| Compound | Space group | System | Method | Result |
|---|---|---|---|---|
| LiO2 | Fm-3m, #225 | - | HSE06 | ΔEf 0.75 eV atom⁻¹ |
| LaCrRh6 | P4/mmm | - | r²SCAN | ΔEf -0.16 eV atom⁻¹ |
| B2 NiTi | Pm-3m, #221 | 8 GPa | PBEsol | reflectance at 589 nm 29.63 %; k (589 nm) 1.374; refractive index at 193 nm 0.762; k (193 nm) 2.026 |
| CrCd3Te4 | P-43m, #215 | lattice parameters set to CrCu3Te4 values | HSE06 | calculated E_gap 0.00 eV |
| K4Pt2Te3Se | Cm, #8 | biaxially strained by +0.8% in the (100) plane | r²SCAN | maximum distance from Pt to its first-shell neighbors 2.663 Å; strain perpendicular to the (100) plane -0.608 % |
| Fe4Pt | I4/m | spins parallel | PBEsol+SOC | magnetic moment 2.17 μ_B/atom |
| Na2SrSiSe4 | I-42m, #121 | - | r²SCAN | hole effective mass (harmonic mean over directions) 1.000 mₑ |
| Ti3VN4 | Cmmm | -2.25% biaxial strain in the (001) plane, other dimensions held | PET-OMAD-S (machine-learned potential) | energy difference ΔE with respect to the unstrained lattice 18.64 meV per atom; mean in-plane normal stress in the tension-positive convention -15.46 GPa |